Crystal, Symmetry, System, Theory, Result
SnGe6Si, #8, under biaxial strain of +3% in the (001) plane, DFT (PBEsol), "density of states within about 0.2 eV of the Fermi level 0.065 states/eV per atom; energy relative to the unstrained cell 16.13 meV/atom; mean in-plane stress, positive in tension 3.467 GPa"
NbWS4, -, sheet, DFT (PBEsol), density of states within about 0.2 eV of the Fermi level 0.455 states/eV per atom
La3Sn, #221, -, DFT (r2SCAN), density of states within about 0.2 eV of the Fermi level 1.294 states/eV per atom; mean Fermi velocity 3.413 10⁵ m/s
KHgCl3, #221, -, DFT (PBEsol), density of states within about 0.2 eV of the Fermi level 0.092 states/eV per atom; shear modulus (Hill average) 9.56 GPa; Young's modulus (Hill average) 26.24 GPa; elastic constant C11 55.83 GPa; elastic constant C12 23.79 GPa; elastic constant C44 6.67 GPa
ZrWN2, #166, at p = 10 GPa, DFT (r2SCAN), density of states within about 0.2 eV of the Fermi level 0.423 states/eV per atom; mean Fermi velocity 6.480 10⁵ m/s
Fe2Co7Mn, P3m1, -, DFT (r2SCAN), density of states within about 0.2 eV of the Fermi level 0.772 states/eV per atom; spin polarisation near the Fermi level -61.65 %; largest spin moment on one atom 3.147 μB
monoclinic CoGe, C2/m, "+4.5% biaxial strain in the (001) plane, other dimensions held", DFT (PBE), "density of states within about 0.2 eV of the Fermi level 0.709 states/eV per atom; energy relative to the unstrained cell 52.26 meV/atom; mean in-plane stress, positive in tension 12.46 GPa"
PtNi3Ge4, Pm, +0.5% biaxial strain in the (100) plane, DFT (PBEsol), density of states within about 0.2 eV of the Fermi level 0.366 states/eV per atom
Mo2Pt2Cu, #107, -, DFT (PBE), density of states within about 0.2 eV of the Fermi level 0.596 states/eV per atom
Hf2SiC, #123, -, DFT (PBE), density of states within about 0.2 eV of the Fermi level 0.162 states/eV per atom; mean Fermi velocity 4.676 10⁵ m/s; shear modulus (Hill average) 95.83 GPa; Young's modulus (Hill average) 238.2 GPa; elastic constant C11 284.2 GPa; elastic constant C12 126.6 GPa
MoRhNi2, #156, -, DFT (PBE), density of states within about 0.2 eV of the Fermi level 1.326 states/eV per atom; mean Fermi velocity 2.573 10⁵ m/s
TiSnSe4, -, sheet, DFT-LDA, density of states within about 0.2 eV of the Fermi level 0.209 states/eV per atom